Calculated properties

| compound | space group | system | method | distance from tungsten to the furthest atom in its first coordination sphere [angstrom] | strain averaged over the two transverse directions [%] |
|---|---|---|---|---|---|
| ordered W0.5Mo0.5O3 | Pmm2, no. 25 | +3% axial strain in the [100] direction | GGA-PBE | 1.955 | -0.684 |
| MoO9W2 | Cmmm, no. 65 | -2.25% axial strain in the [010] direction | GGA-PBEsol | 1.915 | 0.317 |